Computed values

- cyclo[C(CH2CH3)(SiI)CHCHCHCH]* on Si-terminated NiSi2(111): r²SCAN+rVV10//rev-vdW-DF2 (remark: the same calculation in rev-vdW-DF2 missed its lab check) E_form using CH4, SiH4, HI and H2 gases as references 5.71 eV
- SiIN(C(CH3)(NCH3))(CH3)/δ-Ni2Si(100) (Ni-terminated, cell axes b < a < c): optB88-vdW//rev-vdW-DF2 (remark: the same calculation in rev-vdW-DF2 missed its lab check; an adsorbate has partly split) E_form relative to CH4, NH3, SiH4, HI and H2 gases 0.62 eV
- CH3CH adsorbed on Si/Ti-terminated Ti5Si3(0001): r²SCAN+rVV10//rev-vdW-DF2 (remark: the same calculation in rev-vdW-DF2 missed its lab check; run without spin, with rev-vdW-DF2's change with spin added; the program warned about an electronic state) reaction energy of formation from gaseous CH4 and gaseous H2 0.52 eV
- O adatom on Mo(110) precovered with 2.9 (CH3)3CN per nm², lateral cell area: 1.75 nm²: optB88-vdW//rev-vdW-DF2 (remark: the same calculation in rev-vdW-DF2 missed its lab check on clean surfaces) reaction energy of formation from gaseous H2O and gaseous H2 -2.02 eV
- SiOCH(CH3)2 adsorbed on the Si-terminated C54 TiSi2(111) surface: optB88-vdW//rev-vdW-DF2 (remark: the same calculation in rev-vdW-DF2 missed its lab check) E_form using CH4, H2O, SiH4 and H2 gases as references 1.10 eV
- CH3NCH adsorbate on CoSi2(111), Si-terminated: r²SCAN+rVV10//rev-vdW-DF2 (remark: the same calculation in rev-vdW-DF2 missed its lab check) energy of formation from CH4(g), NH3(g) and H2(g) 2.04 eV
- Al(N(CH3)2)F on the Al/Ni-terminated NiAl(110) surface: optB88-vdW//rev-vdW-DF2 (remark: the same calculation in rev-vdW-DF2 missed its lab check) E_form (ref. Al(s), CH4(g), NH3(g), HF(g), H2(g)) -1.78 eV
- HCO adsorbed on Co(0001): r²SCAN+rVV10//rev-vdW-DF2 (remark: the same calculation in rev-vdW-DF2 missed its lab check) energy of formation from CH4(g), H2O(g) and H2(g) 1.73 eV
- Ru(10-15) with adsorbed Ru(CO)3: RPBE//rev-vdW-DF2 (remark: the same calculation in rev-vdW-DF2 missed its lab check) formation energy ΔEf with respect to solid ruthenium and gaseous CH4, H2O and H2 4.07 eV
- Pt(CH3C(O)CHC(CH2)O)* on Pt(111): r²SCAN+rVV10//rev-vdW-DF2 (remark: the same calculation in rev-vdW-DF2 missed its lab check) formation energy ΔEf with respect to solid platinum and gaseous CH4, H2O and H2 5.98 eV
- Ta(NH3)F adsorbed on N-terminated ε-TaN(10-11): RPBE//rev-vdW-DF2 (remark: the same calculation in rev-vdW-DF2 missed its lab check) formation energy ΔEf with respect to solid tantalum and gaseous HF, NH3 and H2 -2.03 eV
- CCHCHCHC adsorbed on Ir(111): r²SCAN+rVV10//rev-vdW-DF2 (remark: the same calculation in rev-vdW-DF2 missed its lab check) reaction energy of formation from gaseous CH4 and gaseous H2 4.77 eV
- Ti(NH2)F2/TiN(100) with mixed N/Ti termination: rev-vdW-DF2 (remark: this method missed its lab check) formation energy ΔEf with respect to solid titanium and gaseous HF, NH3 and H2 -5.08 eV
- atomic H adsorbed on Rh(111) precovered with 6.0 CO per nm², 1.01 nm² cell: r²SCAN+rVV10//rev-vdW-DF2 (remark: the same calculation in rev-vdW-DF2 missed its lab check on clean surfaces; the slab's lower magnetic state isn't used) formation energy with H2(g) as the reference state -0.62 eV, change in E_ads with respect to the pristine surface (positive = less strongly bound) 0.02 eV
- self-trapped-hole peroxide state (q = +2) in amorphous InGaZnO4 quenched at 270 K/ps, on atoms within a few Å of an O site at the top of the valence band, originally bonded to Zn at 1.84 Å, Ga at 1.89 Å, Zn at 1.92 Å, Fermi level at the conduction band minimum, against the perfect film: r2SCAN (remark: a learned potential made the glass; not checked against measurements, and a related check on crystals missed; one site in one model; the holes would rather be in the valence band) ΔEf (charge +2) 2.87 eV
- N on O's site in amorphous In-Zn oxide (In:Zn = 1:1), at an O site originally bonded to Zn at 1.96 Å, In at 2.09 Å, In at 2.14 Å, Zn at 2.22 Å, Fermi level at the conduction band minimum, against ½N2 and ½O2: HISS (remark: a learned potential made the glass; not checked against measurements, and a related check on crystals missed; one site in one model; includes a lasting rearrangement of the glass) ΔEf (charge +1) 5.55 eV
- WC (P-6m2), neutral C vacancy: PBEsol on r²SCAN geometries (remark: not checked against measurements) formation energy relative to diamond 2.65 eV
- Ti(CH3CH(CH3)O) adsorbed on Al-terminated γ-TiAl(110): r²SCAN+rVV10//rev-vdW-DF2 (remark: the same calculation in rev-vdW-DF2 missed its lab check; the energy of spin polarization is rev-vdW-DF2's; the slab's lower magnetic state isn't used) formation energy ΔEf with respect to solid titanium and gaseous CH4, H2O and H2 0.70 eV
- extra hydrogen atom in an interstitial position near the boundary between HfO2/SiO2 and the (001) face of Si0.75Ge0.25 strained to match silicon, 0.5 Å into the Si0.75Ge0.25 from interface 4, the lower (001) face of Si0.75Ge0.25 against SiO2, bonded to 1 Si at charge +1, bonded to 1 Si at charge -1, Fermi level at the VBM of Si0.75Ge0.25, against H2 molecules: r2SCAN (remark: one site in one model; not checked against measurements) ΔEf, charge state +1 0.79 eV, ΔEf, charge state 0 1.16 eV, ΔEf, charge state -1 1.19 eV
- vacant Si site near the boundary between SiO2 and a Si(110) substrate, 1.0 Å into the Si from interface 1, at a site bonded to 1 O + 3 Si, Fermi level at the VBM of Si, against Si: HISS (remark: one site in one model; includes a wider rearrangement of the stack; not checked against measurements) ΔEf, charge state +1 1.98 eV, ΔEf, charge state 0 2.38 eV, ΔEf, charge state -1 3.67 eV, ΔEf, charge state -2 5.61 eV
- CH2NH2 adsorbed at the Si-terminated (011) face of MnP-structured RhSi, with axes b < a < c: RPBE//rev-vdW-DF2 (remark: the same calculation in rev-vdW-DF2 missed its lab check) energy of formation from CH4(g), NH3(g) and H2(g) 1.22 eV
- Cl-doped amorphous Ga-Zn-O (one Cl_O, Ga:Zn = 1:1), site: O, original coordination: 2 Ga (1.84, 1.86 Å) + 1 Zn (1.94 Å), Fermi level: CBM, reference states: ½Cl2 and ½O2: DD-PBE0 (remark: a learned potential made the glass; not checked against measurements; one site in one model) ΔEf (charge +1) 3.06 eV
- an interstitial N2 molecule in amorphous In-Ga oxide (In:Ga = 3:1), at a site beside a void where it rests at charge 0 as an N2 molecule, with N bonded to no metal, and N bonded to In at 2.51 Å, Fermi level at the conduction band minimum, against N2 gas: HISS (remark: a learned potential made the glass; not checked against measurements; without dispersion; one site in one model) ΔEf (charge 0) 1.28 eV
- substitutional nitrogen impurity (N_O) in amorphous In-Ga-Zn-O of composition In:Ga:Zn = 2:2:1, averaged over sites, EF = CBM, ½N2 and ½O2 references: r2SCAN (remark: a learned potential made the glass; not checked against measurements, and a related check on crystals missed) ΔEf (charge +1) 5.49 eV, ΔEf (charge -1) 4.15 eV